Computed values

At the rev-vdW-DF2 level, TlCl (thallium chloride) [Cmcm] shows a density of 6.522 g/cm³, a mean distance to the nearest neighbour of 3.009 Å, a lattice constant a of 4.206 Å, a lattice constant b of 12.06 Å, a lattice constant c of 4.816 Å and a mean distance from the Tl site to its 5 nearest neighbours of 3.167 Å. Experiment gives TlCl (CsCl type (B2), Pm-3m) a density of 7 g/cm³.
At the vdW-DF-cx level, a sheet of HfTiS4 (+3% biaxial strain in its plane) shows an ionization potential of 6.22 eV.
According to SevenNet-0+D3(BJ) (machine-learned potential), ScAlO3 [R3c] (remark: without LO-TO splitting) has a top optical phonon of 716 cm⁻¹.
According to DFT-PBE, BaAg2SnSe4 [I222] (+1.5% uniaxial strain along [001]) has a calculated smallest direct gap of 0.414 eV.
According to DFT-PBEsol, Cu2GaAlO4 (copper gallium aluminum oxide) [P-3m1] (+1% uniaxial strain along [0001]) (remark: doubtful) has a hole mass (harmonic mean over directions) of 3.464 m_e.
According to DFT-PBE, beta-Ge3N4 [P63/m] (-1.5% biaxial strain in the (0001) plane) has a volume of 12.6 Å³ per atom.
According to DFT-PBEsol, InGa3N3As [P3m1] has a density of states within about 0.2 eV of the Fermi level of 0.121 states/eV per atom.
At the PBE+D3(BJ) level, Zr2SeTe3 [P-6m2] (P3m1 order with 15% unlike pairs) shows a density of 6.379 g/cm³, a mean distance to the nearest neighbour of 2.855 Å, a lattice constant a of 3.812 Å and a lattice constant c of 26.65 Å.